DFT results

With LAK on r2SCAN geometries, we obtain for an H that isn't a hydroxyl's at interstitial H (charge 0; with a neutral H atom or a hole on O) in amorphous In-Ga-Zn-O (In:Ga:Zn = 1:3:2) (remark: a learned potential made the glass; such forms are almost never the stable ones; most sites ionize in HSE06) an isotropic ¹H hyperfine coupling (mean over 9 sites) of 887 MHz, an isotropic ¹H hyperfine coupling (lowest of 9 sites) of 232 MHz, an isotropic ¹H hyperfine coupling (highest of 9 sites) of 1230 MHz and a scatter (1σ) of the isotropic ¹H hyperfine coupling (over 9 sites) of 298 MHz.
With LAK on r2SCAN geometries, we obtain for an H atom (neighbours Ga at 1.71 Å (which has 3 O), Zn at 1.76 Å (3 O); nearest O at 2.60 and 2.73 Å) at an O vacancy holding one H (charge 0; as H on metal; the missing O was bonded to 1 In, 1 Ga and 2 Zn; nearest metals Ga at 1.8 Å, Zn at 2.1 Å, In at 2.4 Å, Zn at 2.6 Å and Ga at 2.6 Å) in a-InGaZnO4 (cooling rate 270 K/ps) (remark: not checked against measurements; a learned potential made the glass; this form is never the stable one in HSE06) an isotropic ¹H hyperfine coupling of 25.9 MHz, a principal ¹H hyperfine value (smallest in size) of 23.6 MHz, a principal ¹H hyperfine value (middle in size) of 24.4 MHz and a principal ¹H hyperfine value (largest in size) of 29.7 MHz.